Q: What does r²SCAN+rVV10 give for the reaction P=O + HF → P(F)-OH of one molecule with one P=O bond in phosphosilicate glass with one P to eight Si (modelled as Si32P4O74) (at one 1.45 Å bond picked as typical, with the attacked P bonded to O at 1.45, O at 1.57, O at 1.57 and O at 1.58 Å, and the double bond's O to 1 P, in the product) (remark: the glass is a bond-switching model)?
A: The Bader charge of the attacked P is 3.81 e, the Bader charge of the double bond's O is -1.37 e, the Bader charge of the molecule's F is -0.82 e and the Bader charge of the transferred H is 0.65 e.

Task: estimate the r²SCAN+rVV10 result for the reaction P=O + NH3 → P(NH2)-OH of one molecule with one P=O bond in BPSG oxide with atomic ratios B/Si = 3/14 and P/Si = 2/14 (simulation cell Si<sub>28</sub>B<sub>6</sub>P<sub>4</sub>O<sub>75</sub>) (at one 1.46 Å bond picked for a low product, with the attacked P bonded to 4 O, and the double bond's O to 1 P, in the product) (remark: the glass is a bond-switching model; other bonds change too).
Answer: Bader charge of the attacked P 3.73 e, Bader charge of the double bond's O -1.43 e, Bader charge of the molecule's N -1.68 e and Bader charge of the transferred H 0.61 e